First-principles data

Task: estimate the harmonic transition-state theory on RPBE//rev-vdW-DF2 result for the reaction Al(acac)I2* → AlI2* + acac* on Al/Ir-terminated IrAl(110) (acac: acetylacetonate) (remark: the barrier may be far too high, as the path may not begin at the reactant's lowest pose; DFT didn't follow the whole path).
Answer: log₁₀ of the forward rate constant kf (s⁻¹) at 200 °C 2.6, log₁₀ of the forward rate constant kf (s⁻¹) at 300 °C 4.4, log₁₀ of the forward rate constant kf (s⁻¹) at 400 °C 5.7, log10 of the reverse rate coefficient in s⁻¹ per surface site at 300 °C, for unit coverages of the reacting species 6.8 and log10 of the reaction probability per incident gas molecule at 300 °C -16.4

Task: estimate the harmonic transition-state theory on r2SCAN+rVV10//rev-vdW-DF2 result for *C2H5 + *O → *CH3CH + *OH on Ru(0001) (remark: the same calculation in rev-vdW-DF2 missed its lab check on barriers).
Answer: log₁₀(k1/s⁻¹), forward step, per site with θ = 1 for each adsorbed reactant, T = 200 °C -0.9, log₁₀(k1/s⁻¹), forward step, per site with θ = 1 for each adsorbed reactant, T = 300 °C 1.5, log₁₀(k1/s⁻¹), forward step, per site with θ = 1 for each adsorbed reactant, T = 400 °C 3.3 and log10 of the reverse rate coefficient in s⁻¹ per surface site at 300 °C, for unit coverages of the reacting species 3.4